| Formula | Symmetry | Method | Remark | Formation enthalpy [eV/atom] |
|---|---|---|---|---|
| RuNiCo₂ | No. 123 | LDA | doubtful: it includes the strain energy of another functional's geometry | 0.17 |
| CuRu2P2I2 | F-43m | PBE | - | -0.18 |